{"formula": "CuIr", "sg": "P-3m1", "xc": "DFT (PBEsol)", "lowest optical phonon at the zone centre (negative if imaginary) [cm⁻¹]": 78.21, "resistivity from phonons at 300 K (in the basal plane) [μΩ cm]": 11.54, "resistivity from phonons at 300 K (along c) [μΩ cm]": 10.27, "electron-phonon coupling constant λ": 0.336, "electrons' mean free path at 300 K [nm]": 7.038}